Calculated properties

Q: What does BLYP give for ScTaAu8 (P4/m)?
A: The density of states N(E) averaged over approximately E_F ± 0.4 eV is 0.458 states/eV per atom and the enthalpy of mixing ΔH_mix from the I4/m end members TaAu4 and ScAu4 is -18.39 meV per atom.

Q: What does HISS give for a neutral interstitial Li atom in Rb3As2 (C2/c) (30-atom cell)?
A: The density of states N(E) averaged over approximately E_F ± 0.4 eV is 0.650 states/eV per atom.

Q: What does LDA give for Sb substituting for Te in ordered Hf0.5Ti0.5Se1.5Te0.5 (P3m1) (1 in 4)?
A: The density of states N(E) averaged over approximately E_F ± 0.4 eV is 0.447 states/eV per atom.

Task: estimate the PBEsol result for a neutral Si vacancy (8-fold site) in BaPd6Si4 (P-6m2) (33-atom cell).
Answer: density of states N(E) averaged over approximately E_F ± 0.4 eV 0.413 states/eV per atom

Task: estimate the r2SCAN result for a neutral Te vacancy (site 5 of 10) in HfVPd3Te10 (P1) (30-atom cell).
Answer: density of states N(E) averaged over approximately E_F ± 0.4 eV 0.467 states/eV per atom, near-E_F spin polarization 13.23 %, total magnetic moment per cell 2.065 μ_B and maximum local spin moment 1.535 μ_B

Task: estimate the HSE06 result for Pb substituting for Mg in Ca2MgPt4Al3 (P-4m2) (1 in 4).
Answer: density of states N(E) averaged over approximately E_F ± 0.4 eV 0.364 states/eV per atom

Task: estimate the HISS result for Mn substituting for Cu in TiCu2 (Fd-3m) (1 in 16).
Answer: density of states N(E) averaged over approximately E_F ± 0.4 eV 0.378 states/eV per atom, near-E_F spin polarization -2.35 % and maximum local spin moment 4.418 μ_B

Q: What does r2SCAN give for a neutral Zr vacancy in cubic Laves phase ZrMo2 (24-atom cell)?
A: The density of states N(E) averaged over approximately E_F ± 0.4 eV is 0.806 states/eV per atom.

Task: estimate the optPBE-vdW result for In4Al2N3P3 (Cm).
Answer: density of states N(E) averaged over approximately E_F ± 0.4 eV 0.105 states/eV per atom

Q: What does HSE06 give for PtPd3P (C2/m)?
A: The density of states N(E) averaged over approximately E_F ± 0.4 eV is 0.321 states/eV per atom.

Task: estimate the LDA result for Sn substituting for Si (4-fold site) in Mo2CoNiSi2 (R3m) (1 in 8).
Answer: density of states N(E) averaged over approximately E_F ± 0.4 eV 0.957 states/eV per atom

Q: What does r2SCAN give for ordered In0.75Ga0.25 (Pm-3m)?
A: The density of states N(E) averaged over approximately E_F ± 0.4 eV is 0.443 states/eV per atom.

Task: estimate the HSE06 result for V5Au (Cmmm).
Answer: density of states N(E) averaged over approximately E_F ± 0.4 eV 0.618 states/eV per atom

Q: What does HSE06 give for a neutral Cu antisite on the W site (14-fold site) in W2RuCuAl4 (Pmm2) (32-atom cell)?
A: The density of states N(E) averaged over approximately E_F ± 0.4 eV is 0.298 states/eV per atom.

Q: What does HSE06 give for Bi substituting for Ta in TaVN (P3m1) (1 in 9)?
A: The density of states N(E) averaged over approximately E_F ± 0.4 eV is 0.427 states/eV per atom.

Q: What does r2SCAN give for a neutral Al vacancy in ZrGaAl2 (I4/mmm) (36-atom cell)?
A: The density of states N(E) averaged over approximately E_F ± 0.4 eV is 0.362 states/eV per atom.

Task: estimate the r2SCAN result for Pt substituting for Co (next to 4 Co, 4 Fe and 4 Mn) in Mn3Fe3Co2Ni4 (P4mm) (25% Pt).
Answer: density of states N(E) averaged over approximately E_F ± 0.4 eV 0.767 states/eV per atom, near-E_F spin polarization -21.12 %, total magnetic moment per cell 46.77 μ_B and maximum local spin moment 3.423 μ_B

Q: What does HSE06 give for Nb substituting for Co in D019 MoCo3 (P6_3/mmc) (1 in 18)?
A: The density of states N(E) averaged over approximately E_F ± 0.4 eV is 0.543 states/eV per atom, the near-E_F spin polarization is 11.46 %, the total magnetic moment per cell is 29.24 μ_B and the maximum local spin moment is 1.974 μ_B.

Task: estimate the LDA result for a neutral Mg vacancy in Mg2ScZn9 (C2/m) (36-atom cell).
Answer: density of states N(E) averaged over approximately E_F ± 0.4 eV 0.368 states/eV per atom

Task: estimate the HSE06 result for Co substituting for Cu (site 1 of 2) in Cu3BiS4 (I-42m) (8.33% Co).
Answer: density of states N(E) averaged over approximately E_F ± 0.4 eV 0.294 states/eV per atom

Task: estimate the v2-sregTM result for Hf substituting for Y (next to 3 Si and 3 Te) in Y8Si3PTe4 (R-3m) (1 in 16).
Answer: density of states N(E) averaged over approximately E_F ± 0.4 eV 0.248 states/eV per atom

Task: estimate the r2SCAN result for Y2Cu2P3 (P-1).
Answer: density of states N(E) averaged over approximately E_F ± 0.4 eV 0.119 states/eV per atom

Q: What does HSE06 give for Fe7Co5Pd2 (P4/mmm)?
A: The density of states N(E) averaged over approximately E_F ± 0.4 eV is 0.281 states/eV per atom, the near-E_F spin polarization is -21.06 % and the maximum local spin moment is 3.490 μ_B.

Q: What does PBEsol give for a neutral Al vacancy in Mg3AlB8 (P6/mmm) (48-atom cell)?
A: The density of states N(E) averaged over approximately E_F ± 0.4 eV is 0.223 states/eV per atom.

Task: estimate the r2SCAN+SOC result for Ca2Pt3InGa4 (P-4m2).
Answer: density of states N(E) averaged over approximately E_F ± 0.4 eV 0.426 states/eV per atom

Q: What does optPBE-vdW give for Mo substituting for Zr (site 3 of 7) in Zr7TaC4N4 (Pm) (1 in 21)?
A: The density of states N(E) averaged over approximately E_F ± 0.4 eV is 0.321 states/eV per atom.

Task: estimate the r2SCAN+SOC result for Pd4Au (Immm).
Answer: density of states N(E) averaged over approximately E_F ± 0.4 eV 1.462 states/eV per atom

Task: estimate the LDA result for Cd substituting for Zn (10-fold site) in ZrCu2Zn10 (P-1) (1 in 20).
Answer: density of states N(E) averaged over approximately E_F ± 0.4 eV 0.297 states/eV per atom

Q: What does r2SCAN give for Ni5GaAs (P4/mmm)?
A: The density of states N(E) averaged over approximately E_F ± 0.4 eV is 0.426 states/eV per atom.

Task: estimate the LDA result for a neutral vanadium vacancy in HfV2P (Cmcm) (24-atom cell).
Answer: density of states N(E) averaged over approximately E_F ± 0.4 eV 0.791 states/eV per atom

Task: estimate the HSE03 result for RhZn2Ga (P4/mmm).
Answer: density of states N(E) averaged over approximately E_F ± 0.4 eV 0.325 states/eV per atom

Task: estimate the LDA result for Ni substituting for Cu (next to 8 Al and 3 Co) in IrCoCu2Al6 (P3m1) (12.5% Ni).
Answer: density of states N(E) averaged over approximately E_F ± 0.4 eV 0.309 states/eV per atom